First-principles data

CoPt₃O₆ in Cmmm by LDA+U (remark: not the ground state) => volume 10.8 Å³ per atom